Calculated properties

[r2SCAN meta-GGA] (110) MoCoGa surface (I4mm), thickness t = 13.7 Å: workfunction = 4.50 eV
[rev-vdW-DF2] HfSbS4 (C2/m), sheet, 1 layer (remark: doubtful): workfunction = 6.18 eV
[DFT-LDA] (10-10) SrPd2In surface (P6_3/mmc), thickness t = 11.9 Å: workfunction = 3.76 eV
[DFT (PBEsol)] CoTeS, P_S defect in a sheet, 1 out of 12 (remark: doubtful): workfunction = 4.35 eV
[MGGAC] Fe5Al6 (Immm), (001) surface, 17.7 Å film (remark: doubtful): workfunction = 4.74 eV
[BEEF-vdW] PtAg2 (P2/m), (100) surface, 20.8 Å film: workfunction = 4.96 eV
[DFT (PBEsol)] (110) Hf2MnIr surface (P4/mmm), thickness t = 4.5 Å: workfunction = 3.98 eV
[DFT (PBEsol)] (100) BaRhPdSb2 surface (P4/nmm), thickness t = 9.4 Å: workfunction = 3.87 eV
[HSE06 hybrid DFT] La3Ga2Ge4, (001) film, film thickness ~8 Å, plane indexed on the ordered lattice: workfunction = 4.01 eV
[r2SCAN meta-GGA] Ti3W4, (0001) film, approx. thickness: 13 Å, orientation: {111} (parent cubic basis), substitution: Ta for outermost W: workfunction = 3.76 eV
[r2SCAN+D3(BJ)-ATM] (110) Rh2ZnGe surface (Fm-3m), thickness t = 4.2 Å: workfunction = 4.78 eV
[r2SCAN meta-GGA] (11-20) Y3Sb2Te surface (P-3m1), thickness t = 8.6 Å: workfunction = 3.47 eV
[r2SCAN+SOC] (110) TiAgAl2 surface (P4mm), thickness t = 4.2 Å: workfunction = 4.12 eV
[vdW-DF2] (010) Sc3Rh surface (Pnma), thickness t = 4.2 Å: workfunction = 2.13 eV
[r2SCAN+SOC] (100) Pd6Au2Ag surface (C2/m), thickness t = 8.4 Å: workfunction = 4.95 eV
[WC] (100) ZrTiSi surface (P4/nmm), thickness t = 9.4 Å: workfunction = 3.30 eV
[HSE06 hybrid DFT] Ti2ZnAl3, (100) film, about 8 Å thick (on the ordered crystal's own axes), with In for the outermost Al: workfunction = 4.35 eV
[r2SCAN meta-GGA] (110) IrGeP surface (Pmn2_1), thickness t = 10.1 Å: workfunction = 4.91 eV
[HSE06 hybrid DFT] (010) PtSn4-type IrSn4 surface, thickness t = 5.7 Å: workfunction = 4.24 eV
[r2SCAN+SOC] (10-10) LaPdSn surface (P-62m), thickness t = 6.6 Å: workfunction = 2.69 eV
[DFT (PBEsol)] Hf2TiS5Se, Sb_Hf defect (next to 6 S) in a sheet, 25% Sb substitution: workfunction = 5.93 eV
[r2SCAN meta-GGA] GaAl2PAs2 (Immm), (001) surface, 17.0 Å film: workfunction = 4.76 eV
[HSE06 hybrid DFT] (101) L10 VIr surface, thickness t = 4.4 Å: workfunction = 4.77 eV
[HSE06 hybrid DFT] Sc3As2S, (010) film, ~8 Å thick: workfunction = 3.30 eV